At the harmonic transition-state theory on RPBE//rev-vdW-DF2 level, Ir(CH2CHCH2)3* → Ir(CH2CHCH2)2* + CH2CHCH2* on CH3C/Ir(111) (CH3C precoverage = 3.7 nm⁻²) (1.61 nm² cell) shows a common logarithm of the rate constant of the back reaction in s⁻¹ per site, at 300 °C and unit coverages of -12.7 and a log₁₀ of the reaction probability per gas-surface collision at 300 °C, without blocking by the layer of -25.3. At the harmonic transition-state theory on RPBE//rev-vdW-DF2 level, the reaction Ru(PhEt)* + O* → Ru(cyclo[C(CHCH3)CHCHCHCHCH])* + OH* on Ru(10-11) (PhEt: ethylbenzene) (remark: an adsorbate's ring lies on the surface, and has nearly left its metal; the barrier may be too low, as DFT didn't follow the whole path) shows a common logarithm of the rate constant of the back reaction in s⁻¹ per site, at 300 °C and unit coverages of 7.6. At the harmonic transition-state theory on RPBE//rev-vdW-DF2 level, the reaction CH3OH* → CH2OH* + H* on Rh(111) precovered with 11.9 O per nm² (1.01 nm² cell) (remark: the layer rearranges into a higher form than its reference, and a lower one may exist; the barrier may be too high, as the path starts above the reactants' lowest state) shows a common logarithm of the rate constant of the back reaction in s⁻¹ per site, at 300 °C and unit coverages of 11.0. According to harmonic transition-state theory on rev-vdW-DF2, breakdown of Mo(PF3)6* into Mo(PF3)5* and PF3* on an Mo(110) surface carrying a preadsorbed I layer of 3.4 atoms per nm² (1.75 nm² cell) (remark: this method missed its lab check on clean surfaces' barriers; an adsorbed state may be short-lived; the barrier may be too high, as the path starts above the reactants' lowest state; only an estimate, as no saddle converged) has a common logarithm of the rate constant of the back reaction in s⁻¹ per site, at 300 °C and unit coverages of -17.3.